{"compound": "tetragonal Ba2HgZnO4", "space_group": "P4/mmm", "method": "PBE+D3", "formation energy from the elements [eV per atom]": -1.87}